{"formula": "MgP4", "sg": "P41212", "xc": "r²SCAN", "electrons per atom (filled shells, P 3p)": 3.6, "band centre from the valence band top (filled shells, P 3p) [eV]": -3.40}
{"formula": "La5ON4", "sg": "Immm", "xc": "r²SCAN", "electrons per atom (filled shells, La 5d)": 1.4, "band centre from the Fermi level (filled shells, La 5d) [eV]": -2.64, "electrons per atom (filled shells, La 4f)": 0.2, "band centre from the Fermi level (filled shells, La 4f) [eV]": -2.37, "electrons per atom (filled shells, O 2p)": 4.8, "band centre from the Fermi level (filled shells, O 2p) [eV]": -4.54}
{"formula": "Ga3W2Ti4C3", "sg": "C2/c", "xc": "r²SCAN", "electrons per atom (filled shells, Ga 4p)": 2.3, "band centre from the Fermi level (filled shells, Ga 4p) [eV]": -3.29, "electrons per atom (filled shells, C 2p)": 3.3, "band centre from the Fermi level (filled shells, C 2p) [eV]": -4.73}
{"formula": "HfTi2PtN", "sg": "P4/mmm", "xc": "r²SCAN", "electrons per atom (filled shells, Hf 5d)": 2.9, "band centre from the Fermi level (filled shells, Hf 5d) [eV]": -3.00, "electrons per atom (filled shells, Ti 3d)": 2.7, "band centre from the Fermi level (filled shells, Ti 3d) [eV]": -2.23, "electrons per atom (filled shells, Pt 5d)": 8.9, "band centre from the Fermi level (filled shells, Pt 5d) [eV]": -3.72}
{"formula": "Ru(NH3)4(HSO3)2", "sg": "P21/c", "xc": "r2SCAN+rVV10", "electrons per atom (filled shells, Ru 4d)": 7.0, "band centre from the valence band top (filled shells, Ru 4d) [eV]": -1.38, "electrons per atom (filled shells, O 2p)": 4.7, "band centre from the valence band top (filled shells, O 2p) [eV]": -4.82, "electrons per atom (filled shells, N 2p)": 4.3, "band centre from the valence band top (filled shells, N 2p) [eV]": -6.80}
{"formula": "SnAuBaNaS4", "sg": "I-4", "xc": "r2SCAN+rVV10", "electrons per atom (filled shells, Ba 5p)": 6.0, "band centre from the valence band top (filled shells, Ba 5p) [eV]": -13.38, "electrons per atom (filled shells, Au 5d)": 9.7, "band centre from the valence band top (filled shells, Au 5d) [eV]": -3.52, "electrons per atom (filled shells, Sn 5s)": 1.2, "band centre from the valence band top (filled shells, Sn 5s) [eV]": -9.41}
{"formula": "RhSc2GeSi", "sg": "C2/m", "xc": "r²SCAN", "electrons per atom (filled shells, Ge 4p)": 3.2, "band centre from the Fermi level (filled shells, Ge 4p) [eV]": -2.86, "electrons per atom (filled shells, Si 3p)": 3.0, "band centre from the Fermi level (filled shells, Si 3p) [eV]": -3.73}
{"formula": "NaZn(CO3)(OH)", "sg": "Pc", "xc": "r²SCAN", "electrons per atom (filled shells, Zn 3d)": 9.9, "band centre from the valence band top (filled shells, Zn 3d) [eV]": -4.24, "electrons per atom (filled shells, H 1s)": 0.3, "band centre from the valence band top (filled shells, H 1s) [eV]": -6.45, "electrons per atom (filled shells, C 2p)": 1.4, "band centre from the valence band top (filled shells, C 2p) [eV]": -6.11}
{"formula": "SbSeS5", "sg": "P1", "xc": "r2SCAN+rVV10", "electrons per atom (filled shells, Sb 5s)": 1.8, "band centre from the valence band top (filled shells, Sb 5s) [eV]": -8.21, "electrons per atom (filled shells, Sb 5p)": 2.5, "electrons per atom (filled shells, Se 4p)": 3.9, "band centre from the valence band top (filled shells, Se 4p) [eV]": -3.22, "electrons per atom (filled shells, S 3p)": 4.2}
{"formula": "EuCrO5H", "sg": "P21/c", "xc": "r²SCAN", "electrons per atom (filled shells, Eu 5d)": 1.1, "band centre from the valence band top (filled shells, Eu 5d) [eV]": -2.92, "electrons per atom (filled shells, Eu 4f)": 6.1, "band centre from the valence band top (filled shells, Eu 4f) [eV]": -0.84, "electrons per atom (filled shells, Cr 3d)": 3.9, "band centre from the valence band top (filled shells, Cr 3d) [eV]": -3.79}
{"formula": "ReCsBrCl3", "sg": "Ama2", "xc": "r2SCAN+rVV10", "electrons per atom (filled shells, Cl 3p)": 5.5, "band centre from the valence band top (filled shells, Cl 3p) [eV]": -2.41}
{"formula": "Li2BrCl", "sg": "P3m1", "xc": "r²SCAN", "electrons per atom (filled shells, Br 4p)": 5.7, "band centre from the valence band top (filled shells, Br 4p) [eV]": -0.88, "electrons per atom (filled shells, Cl 3p)": 5.8, "band centre from the valence band top (filled shells, Cl 3p) [eV]": -1.62}
{"formula": "TiNa2Te3O12", "sg": "C2/m", "xc": "r²SCAN", "electrons per atom (filled shells, O 2p)": 5.0, "band centre from the valence band top (filled shells, O 2p) [eV]": -2.45}
{"formula": "Ga4Zn4La3", "sg": "Immm", "xc": "r²SCAN", "electrons per atom (filled shells, La 5d)": 2.3, "band centre from the Fermi level (filled shells, La 5d) [eV]": -1.89, "electrons per atom (filled shells, La 4f)": 0.1, "band centre from the Fermi level (filled shells, La 4f) [eV]": -1.35, "electrons per atom (filled shells, Zn 3d)": 9.9, "band centre from the Fermi level (filled shells, Zn 3d) [eV]": -7.34}
{"formula": "Bi2PdRb2", "sg": "Cmcm", "xc": "r2SCAN+rVV10", "electrons per atom (filled shells, Rb 4p)": 6.0, "band centre from the valence band top (filled shells, Rb 4p) [eV]": -11.97, "electrons per atom (filled shells, Pd 4d)": 9.4, "band centre from the valence band top (filled shells, Pd 4d) [eV]": -2.02, "electrons per atom (filled shells, Bi 6s)": 1.8, "band centre from the valence band top (filled shells, Bi 6s) [eV]": -10.16}
{"formula": "GaZnZr2", "sg": "P4/mmm", "xc": "r²SCAN", "electrons per atom (filled shells, Ga 4p)": 2.6, "band centre from the Fermi level (filled shells, Ga 4p) [eV]": -2.53}
{"formula": "C2H9Ag2N2S3Sb", "sg": "Pc", "xc": "r2SCAN+rVV10", "electrons per atom (filled shells, Ag 4d)": 9.8, "band centre from the valence band top (filled shells, Ag 4d) [eV]": -3.19, "electrons per atom (filled shells, Sb 5s)": 1.7, "band centre from the valence band top (filled shells, Sb 5s) [eV]": -8.84, "electrons per atom (filled shells, Sb 5p)": 2.2, "band centre from the valence band top (filled shells, Sb 5p) [eV]": -3.44}
{"formula": "C25H25BrO5", "sg": "P1", "xc": "r2SCAN+rVV10", "electrons per atom (filled shells, C 2p)": 2.8, "band centre from the valence band top (filled shells, C 2p) [eV]": -4.40, "electrons per atom (filled shells, H 1s)": 0.7, "band centre from the valence band top (filled shells, H 1s) [eV]": -5.03, "electrons per atom (filled shells, O 2p)": 4.5, "band centre from the valence band top (filled shells, O 2p) [eV]": -3.47}
{"formula": "ZnAsF7", "sg": "Imma", "xc": "r²SCAN", "electrons per atom (filled shells, F 2p)": 5.6, "band centre from the valence band top (filled shells, F 2p) [eV]": -3.01}
{"formula": "TiPd8Sn2", "sg": "C2/m", "xc": "r²SCAN", "electrons per atom (filled shells, Ti 3d)": 2.6, "band centre from the Fermi level (filled shells, Ti 3d) [eV]": -2.31, "electrons per atom (filled shells, Pd 4d)": 9.3, "band centre from the Fermi level (filled shells, Pd 4d) [eV]": -2.94, "electrons per atom (filled shells, Sn 5s)": 1.4, "band centre from the Fermi level (filled shells, Sn 5s) [eV]": -7.98}
{"formula": "KNaFeSi4O10", "sg": "P-1", "xc": "r2SCAN+U", "electrons per atom (filled shells, K 3p)": 6.0, "band centre from the valence band top (filled shells, K 3p) [eV]": -13.73, "electrons per atom (filled shells, Fe 3d)": 6.2, "band centre from the valence band top (filled shells, Fe 3d) [eV]": -3.27, "electrons per atom (filled shells, Si 3p)": 0.9, "band centre from the valence band top (filled shells, Si 3p) [eV]": -6.98}
{"formula": "Zr2SbSe6", "sg": "C2/m", "xc": "r2SCAN+rVV10", "electrons per atom (filled shells, Zr 4d)": 2.7, "electrons per atom (filled shells, Sb 5s)": 1.7, "band centre from the Fermi level (filled shells, Sb 5s) [eV]": -9.21, "electrons per atom (filled shells, Sb 5p)": 2.5, "electrons per atom (filled shells, Se 4p)": 4.5, "band centre from the Fermi level (filled shells, Se 4p) [eV]": -2.47}
{"formula": "Na3BP2", "sg": "P21/c", "xc": "r²SCAN", "electrons per atom (filled shells, B 2p)": 2.5, "electrons per atom (filled shells, P 3p)": 4.2, "band centre from the valence band top (filled shells, P 3p) [eV]": -1.89}
{"formula": "NdScO3", "sg": "Pnma", "xc": "r²SCAN", "electrons per atom (filled shells, Nd 5d)": 1.2, "band centre from the valence band top (filled shells, Nd 5d) [eV]": -2.12, "electrons per atom (filled shells, Sc 3d)": 1.2, "band centre from the valence band top (filled shells, Sc 3d) [eV]": -2.14, "electrons per atom (filled shells, O 2p)": 4.9, "band centre from the valence band top (filled shells, O 2p) [eV]": -1.53}